r²SCAN+rVV10 run on Q³ α-cristobalite SiO₂(101) surface (4.9 SiOH nm⁻²), band of the skeletal bend at CH bonded to two C and O (mixed with the skeletal bend at Al bonded to C and three O; rock of CH3 bonded to C; one mode per cell) at the reacting site after the step O-SiMe3* + AlMe2(OiPr) → O-AlMe(OiPr)* + SiMe4 (earlier: SiMe3(NMe2) binds at O-H and loses NMe2 as HNMe2), 1.6 nm² cell (remark: not checked against measurements; the product may have lower forms) finished: integrated IR absorption intensity per cell, polarised along the surface normal = 7.4 km/mol
r²SCAN+rVV10 run on otherwise H-terminated Ge(110), band of the symmetric B-H stretch of BH2 bonded to two Ge (one mode per cell) at the reacting site after the step B2H6(g) → BH3* + BH3(g) (at two bonded surface atoms (bare Ge and bare Ge)), 1.4 nm² cell (remark: not checked against measurements; the product may have lower forms) finished: integrated IR absorption intensity per cell, polarised along the surface normal = 20 km/mol
HSE06 ΔSCF on r²SCAN+rVV10 geometries run on amorphous HfO₂ surface at a coverage of 6.7 OH per nm², surface Hf atom (bonded to 5 O; 3.1 Å below the adsorbate-free surface's top heavy atom) beside reacted SiH2 (turned into H3OSi (with OH from the slab, on O)), coverage 0.84 per nm² (remark: its lab check passed, but had no case like this; one small patch, and a learned potential made the glass; other products may be lower; less sure, as electrons probably drifted into a level that the hole pulls down; less sure for a transition metal in a compound) finished: binding energy offset of the hafnium 4f7/2 photoemission peak from the substrate's own peak = -0.33 eV
transition-state theory on HSE06-D3(BJ)//r²SCAN+rVV10 run on β-Si3N4(0001) with 6.0 NH2 and 6.0 NH per nm², reaction B-N-H* + Ti(NMe2)4 → B-N-Ti(NMe2)3* + HNMe2 (next cycle's ligand exchange; following N-H* + BCl3 → N-BCl2* + HCl and then N-BCl2* + NH3 → N-BCl(NH2)* + HCl and then N-BCl(NH2)* + NH3 → N-B(NH2)2* + HCl; the grafted B is bonded to one NH of the surface), 1.50 nm² cell (remark: r2SCAN+rVV10 missed its lab check on barriers) finished: common logarithm of the rate coefficient in s⁻¹ for reaction from the adsorbed state at T = 100 °C = 4.6, common logarithm of the rate coefficient in s⁻¹ for reaction from the adsorbed state at T = 200 °C = 6.2, common logarithm of the rate coefficient in s⁻¹ for reaction from the adsorbed state at T = 300 °C = 7.2, common logarithm of the rate coefficient in s⁻¹ for reaction from the adsorbed state at T = 400 °C = 7.9
r²SCAN on r²SCAN+rVV10 geometries run on uncovered (111) face of In₂O₃ in its bixbyite form, F atom (bonded to 3 In of the surface) of reacted F2 (split into 2 × F (on In)), coverage 0.56 per nm² (remark: other products may be lower) finished: atoms-in-molecules (AIM) charge on F in the ground state = -0.77 e, Bader atomic charge q(F) in the core-hole final state, hole charge counted = -0.05 e, number of electrons gained by the adsorbate on core-hole formation from Bader analysis, which overestimates the charge transfer = 0.26
B3LYP-D4/C-PCM run on Ge–Si oxidation by H₂O₂(aq) in SiGe modeled as the Ge(OH)F₂-SiH₃ cluster, 3 further explicit waters, etchant at 1 mol/L, multistep oxidation (remark: this method missed its lab check; ωB97M-V's barriers for Ge and SiGe are far above those from measured etch rates) finished: free-energy increase ΔG at 25 °C between the two states identified by ωB97M-V as setting the barrier = 70.2 kJ mol⁻¹
LAK on r²SCAN geometries run on amorphous indium-gallium oxide (1:5 In:Ga), In atom (bonded to 5 O and 1 H; to 6 O without the defect; 2.07 Å from the defect) at an O vacancy holding one H (charge +1; as H on metal; the missing O was bonded to 1 In and 2 Ga; nearest metals Ga at 1.6 Å, In at 2.3 Å, Ga at 2.7 Å, Ga at 2.9 Å and Ga at 3.2 Å) (remark: such values missed their lab check, which had only other elements; a learned potential made the glass; includes a lasting rearrangement of the glass) finished: nuclear quadrupole interaction constant C_Q(¹¹⁵In) = 82 MHz
rev-vdW-DF2 run on subsurface interstitial N under the Al/Rh-terminated RhAl(110) surface, 1.3 N atoms/nm², most stable site 2.15 to 4.3 Å deep finished: N height above the topmost atoms of the clean surface = -3.20 Å, r(N–nearest Al) = 1.82 Å, r(N–nearest Rh) = 2.14 Å, Bader charge on N = -1.60 e